formula  system  theory  remark  net Ir growth per cycle (100 °C) [atoms/nm²]
thermal ALD of iridium films on Ir(211) from Ir(CH₂CHCH₂)(CO)₃, with O₂ as the second reactant  doses: 10 Pa for 2 s then 100 Pa for 10 s, with 5 s purges  a mean-field microkinetic model on rev-vdW-DF2 (worse than guessing on published processes)  this model missed its lab check; every site acts as a step edge in the model; the precursor already loosens a ligand as it lands; the model has no sink for the precursor's carbon, so any that stays limits growth; crowding rests on a rough rule; no growth of Ir, with solid C favoured; that may be false, as this functional puts deposition too far uphill; a gap in growth may be false, as a full layer can jam in the model  -0.013